compound & space group & theory & remark & result \\
\hline
monoclinic Nb$_{6}$CrAs$_{4}$ & C2/m, no. 12 & PBE & - & volume 17.1 Å³ per atom \\
ZrWGe2Si2 & C2 & PET-OMat-S (machine-learned potential) & without LO-TO splitting & highest optical phonon frequency at Γ 381 1/cm \\